crystal, symmetry, case, method, result
tetragonal Mg₂Cd₃TeS₄, I4̄m2, Cu-on-Mg substitution, "the study of a defect (r²SCAN+rVV10, against HSE06's band edges, with one trapped carrier's self-interaction removed)", defect formation energy at mid-gap under the most favorable growth conditions 0.18 eV; mid-gap defect formation energy minimised over sites and allowed chemical potentials 0.18 eV
cubic ordered Hg₀.₂₅Cd₀.₇₅S, P4̄3m, Na-on-Hg substitution, "the study of a defect (r²SCAN+rVV10, against HSE06's band edges, with one trapped carrier's self-interaction removed)", defect formation energy at mid-gap under the most favorable growth conditions 0.72 eV
tetragonal AgCuHgSnTe₄, I4̄, interstitial H, "the study of a defect (r²SCAN, against HSE06's band edges)", defect formation energy at mid-gap under the most favorable growth conditions 1.36 eV
AgHg2AlSe4, I-42m, interstitial S, "the study of a defect (r²SCAN+rVV10, against HSE06's band edges)", defect formation energy at mid-gap under the most favorable growth conditions 1.48 eV; interstitial E_f at EF = Eg/2 (elemental chemical potential) 1.10 eV